## monolayer MoS2–a-Zr0.6Hf0.4O2 interface
r2SCAN with hybrid band edges results
remark: a learned potential made the glass; this method failed its lab check
electron barrier height: 2.034 eV
hole barrier height: 1.511 eV

## H as an interstitial at the interface of NiSi(101) on Si(111), 1.95×10¹⁴ per cm²
DFT-HSE06 results
remark: an idealized interface; the same calculation in r2SCAN failed its lab check
n-type Schottky barrier height: 0.82 eV
hole barrier height: 0.34 eV

## Nb2Se3 (10-1) (P21/m) on a Gd3Ga5O12 (110) (Ia-3d) substrate
r2SCAN+rVV10 with HSE06 band edges results
remark: this method failed a lab check: a barrier's change between two metals on one substrate; 4f levels left out
electron injection barrier: 2.09 eV
hole injection barrier: 3.11 eV

## Si (001)–LaZn4 interface
r2SCAN with HSE06 band edges results
remark: this method failed its lab check
electron injection barrier: 0.36 eV
hole injection barrier: 0.76 eV

## AlGaAs2 (001)–LaPt5 interface
r2SCAN with HSE06 band edges results
remark: this method failed its lab check
electron injection barrier: 1.06 eV
hole injection barrier: 0.68 eV

## CuSe2 (010) (Pnnm) on an Al6Ge5 (10-11) (R-3c) substrate
r2SCAN+rVV10 with HSE06 band edges results
remark: this method failed a lab check: a barrier's change between two metals on one substrate
electron injection barrier: 0.75 eV
hole injection barrier: 0.06 eV

## P63/mmc AuSn(10-11) on F-43m InP(110)
r2SCAN+rVV10 with HSE06 band edges results
remark: this method failed a lab check: a barrier's change between two metals on one substrate
electron injection barrier: 0.46 eV
hole injection barrier: 0.92 eV

## ScAl3 (110) (Pm-3m) on a Zn2SnO4 (001) (Imma) [spinel (100)] substrate
r2SCAN+rVV10 with HSE06 band edges results
remark: this method failed a lab check: a barrier's change between two metals on one substrate
electron injection barrier: -0.04 eV
hole injection barrier: 2.86 eV

## Cu2SnTe3 (010) (Imm2) on a PtAs2 (110) (Pa-3) substrate
r2SCAN+rVV10 with HSE06 band edges results
remark: this method failed a lab check: a barrier's change between two metals on one substrate
electron injection barrier: 0.40 eV

## 4H-SiC–a-Sc0.8Hf0.2O1.6 interface
r2SCAN with hybrid band edges results
remark: a learned potential made the glass; this method failed a lab check: barrier for electrons
electron barrier height: 0.547 eV

## IrSn on 4H-SiC(000-1)
r2SCAN with HSE06 band edges results
remark: this method failed its lab check
electron injection barrier: 1.46 eV
hole injection barrier: 1.68 eV

## BP (001)–ScCu interface
r2SCAN with HSE06 band edges results
remark: this method failed its lab check
electron injection barrier: 0.76 eV
hole injection barrier: 1.19 eV

## Al substituting for Si at the NiSi2(110)/Si(110) interface, 1.59×10¹⁴ per cm²
DFT-r2SCAN results
remark: an idealized interface; this method failed its lab check
n-type Schottky barrier height: 0.31 eV
hole barrier height: 0.47 eV

## GaSb–a-Nb0.9Zr0.1O2.45 interface
r2SCAN with hybrid band edges results
remark: a learned potential made the glass; this method failed its lab check
electron barrier height: 0.747 eV
hole barrier height: 4.116 eV

## orthorhombic perovskite-structured LaInO3 (001)/Cu (111) interface
r2SCAN+rVV10 with HSE06 band edges results
electron injection barrier: 1.53 eV

## 4H-SiC (000-1)–WB2 interface
r2SCAN with HSE06 band edges results
remark: this method failed its lab check
electron injection barrier: 0.48 eV
hole injection barrier: 2.66 eV

## amorphous B0.6Al0.4O0.91N0.39 on 4H-SiC
r2SCAN with hybrid band edges results
remark: a learned potential made the glass; this method failed a lab check: barrier for electrons
electron barrier height: 2.135 eV

## Ge–a-Zr0.7Al0.3O1.85 interface
r2SCAN with hybrid band edges results
remark: a learned potential made the glass; this method failed its lab check
electron barrier height: 2.388 eV
hole barrier height: 3.024 eV

## TiSi2 on 6H-SiC(0001)
r2SCAN with HSE06 band edges results
remark: this method failed its lab check
electron injection barrier: 1.03 eV
hole injection barrier: 1.88 eV

## HfSi on Ge(110)
r2SCAN with HSE06 band edges results
electron injection barrier: 0.58 eV
hole injection barrier: 0.07 eV

## Ta2Ni (101) (I4/mcm) on a Sb2S3 (101) (Pnma) substrate
r2SCAN+rVV10 with HSE06 band edges results
remark: this method failed a lab check: a barrier's change between two metals on one substrate
electron injection barrier: 0.72 eV
hole injection barrier: 1.06 eV

## InP (110)–YGa2 interface
r2SCAN with HSE06 band edges results
remark: this method failed its lab check
electron injection barrier: 0.20 eV
hole injection barrier: 1.14 eV

## AlGaN2 (0001)–NiAs2 interface
r2SCAN with HSE06 band edges results
remark: this method failed its lab check
electron injection barrier: 1.73 eV
hole injection barrier: 2.45 eV

## YIr2 (110) (Fd-3m) on an AlSb (110) (F-43m) substrate
r2SCAN+rVV10 with HSE06 band edges results
remark: this method failed a lab check: a barrier's change between two metals on one substrate
electron injection barrier: 0.82 eV
hole injection barrier: 0.74 eV

## MoAl5 on InAlP2(001)
r2SCAN with HSE06 band edges results
remark: this method failed its lab check
electron injection barrier: 1.18 eV
hole injection barrier: 1.05 eV

## TaSi2 (10-10) (P6422) on a Cu2ZnGeS4 (110) (I-42m) substrate
r2SCAN+rVV10 with HSE06 band edges results
remark: this method failed a lab check: a barrier's change between two metals on one substrate
electron injection barrier: 0.40 eV
hole injection barrier: 1.26 eV

## fluorite-structured CeO2 (110)/Rh (111) interface
r2SCAN+rVV10 with HSE06 band edges results
electron injection barrier: 1.04 eV

## Er3Si5 on Si(110), with segregated Sr
r2SCAN with HSE06 band edges results
remark: this method failed its lab check; 4f levels left out
electron injection barrier: 0.50 eV
hole injection barrier: 0.62 eV

## ZrO2 (110) (polar orthorhombic hafnia type)/Ga (010) interface
r2SCAN+rVV10 with HSE06 band edges results
electron injection barrier: 1.81 eV

## 3C-SiC (110)–ScIr2 interface
r2SCAN with HSE06 band edges results
remark: this method failed its lab check
electron injection barrier: 0.57 eV
hole injection barrier: 1.65 eV

## PdHg (110) (P4/mmm) on a PbTiO3 (100) (P4mm) substrate
r2SCAN+rVV10 with HSE06 band edges results
remark: this method failed a lab check: a barrier's change between two metals on one substrate
electron injection barrier: 0.42 eV
hole injection barrier: 2.44 eV

## diamond (001)–Ca2In interface
r2SCAN with HSE06 band edges results
remark: this method failed its lab check
electron injection barrier: 4.54 eV
hole injection barrier: 0.76 eV